First-principles data

| Compound | Space group | Case | Theory | Remark | Result |
|---|---|---|---|---|---|
| bare C54-TiSi2(001) | - | recoil ejection of Si from the surface, kick 25° from the outward normal at a random open azimuth to the Si atom, which has 4 Si-Ti and 3 Si-Si bonds to the surface and is outermost, 1.57 nm² cell at 0 K, one trajectory after a recoil of 8.072 eV | r2SCAN molecular dynamics | - | rise of the Si (at 67.03 fs) 3.51 Å; rise of the Si (at 84.95 fs) 4.04 Å; rise of the Si (at 104.61 fs) 4.51 Å; rise of the Si (at 130.42 fs) 5.01 Å |
| the reaction CHCHCCCHCHCC* → CCHCCCHCHCC* + H* on Rh(100) | - | - | rev-vdW-DF2 | this method missed its lab check | activation barrier from the adsorbed reactant 0.70 eV |
| InP | F-43m | O on P's site at the In core of the perfect 60° dislocation, Burgers vector 1/2⟨110⟩, line along ⟨110⟩, glide plane (111), core structure: glide set, with a 5/7 ring and a single period, one defect per 16.7 Å of line | r2SCAN meta-GGA | not checked against measurements | transition level above the bulk valence band (+1/0, in the bulk) 0.87 eV |
| HfZrO<sub>4</sub> | Pc | W incorporated on the Hf sublattice paired with the O vacancy, polar orthorhombic phase, Hf and Zr in alternate (001) planes, charge 0, spin 1, on the O site with 2 Hf and 2 Zr at a mean 2.19 Å, about C1 symmetry, nucleus: Zr with 7 O at 2.04 to 2.29 Å, 3.46 Å from the atom with the most spin | PBEsol on HSE06 geometries | hardly checked against measurements for such a metal; the isotropic part is numerically unsure by about 3 MHz; the isotropic part lacks core polarization | isotropic ⁹¹Zr hyperfine coupling a -6.13 MHz |
| quartz (SiO<sub>2</sub>) | P3<sub>2</sub>21 | Ge incorporated on the Si sublattice paired with a Cu interstitial, charge 0, spin 1/2, about C1 symmetry, nucleus: O with 1 Si at 1.60 Å and 1 Ge at 1.76 Å, 3.75 Å from the atom with the most spin | r2SCAN on HSE06 geometries | this charge is never the stable one; in a test radical the isotropic part was over 25% off the all-electron value | isotropic ¹⁷O hyperfine coupling a -19.8 MHz; axial ¹⁷O hyperfine coupling b (A∥ = a + 2b) -3.58 MHz |
| sinoite (Si<sub>2</sub>N<sub>2</sub>O) | - | Al incorporated on the Si sublattice paired with F incorporated on the O sublattice, charge -1, spin 1/2, about C1 symmetry, nucleus: O with 2 Si at 1.62 to 1.63 Å, 3.9 Å from the atom with the most spin | DD-PBE0 on HSE06 geometries | this charge is never the stable one | isotropic ¹⁷O hyperfine coupling a -8.58 MHz; axial ¹⁷O hyperfine coupling b (A∥ = a + 2b) -0.61 MHz; quadrupole coupling eQVzz/h of ¹⁷O -5.41 MHz; net spin on the atom (in its Voronoi cell) 0.005 electrons |
| the reaction SiH3N(CH3)2* → SiH2N(CH3)2* + H* on Si-terminated Mo3Si(110) precovered with 3.7 N(CH3)2 per nm² | - | 1.35 nm² cell | RPBE//rev-vdW-DF2 | the layer rearranges into a higher form than its reference, and a lower one may exist; the search may have missed a lower arrangement of the layer; any barrier to entering the layer is left out | energy of the transition state relative to the gas-phase reactant -0.02 eV |
| bare Ti(0001) slab | - | C atom (in C6H5CoO; bonded to H, 2 C and Co, and to Ti of the surface) of the adsorbed product of the step CoCp(CO)2 → Co(C5H5)(CO)* + CO*, 0.84 nm⁻² coverage | RPBE ΔSCF on r2SCAN+rVV10 geometries | not checked against measurements; the product may have lower forms | core-level C 1s binding-energy shift (relative to C bonded to H, 2 C and Co in gaseous CoCp(CO)2, after adding the adsorbate-free surface's work function) -1.65 eV |